r²SCAN+rVV10 predicts that the band of the C-C stretch of CH3 bonded to C (one mode per cell) at the reacting site after the step Hf-O-H* + ZnEt2 → Hf-O-ZnEt* + C2H6 (earlier: HfCl4 binds at O-H and loses Cl as HCl, then H2O replaces the grafted group's Cl with OH, releasing HCl (three times)) on α-cristobalite SiO<sub>2</sub>(101) slab bearing 4.9 single silanols (≡Si-OH) per square nanometer of surface (1.6 nm² surface cell) (remark: the product may have lower forms) has a d<sub>avg</sub> of the bonds involved in the stretching mode of 1.532 Å, an interatomic force constant along the bond axis, from the Cartesian Hessian of 17.9 eV/Å² and a contribution of the assigned motion to the band of 68 %.